Simulation summary

We ran RPBE on the (100) surface of FePdSi₂ (iron palladium silicide) [P2₁, monoclinic] (13.9 Å thin film) (remark: doubtful: it includes the strain energy of another functional's geometry) and found that its γ_surf is 0.89 J m-2.

We ran SevenNet-0 (machine-learned potential) on the (100) surface of KLaTiO4 [P4/nmm] (5.7 Å film) and found that its γ_surf is 0.83 J m-2.

We ran DFT (LDA) on the (112̄0) surface of SrZn₂N₂ (strontium zinc nitride) [P3̄m1, trigonal] (7.1 Å thin film) (remark: doubtful: it includes the strain energy of another functional's geometry) and found that its γ_surf is 1.29 J m-2.

When the B2 RuSc(110) surface [Pm3̄m, cubic] (9.1 Å thin film) is calculated with DFT-PBE, the γ_surf is 1.86 J m-2.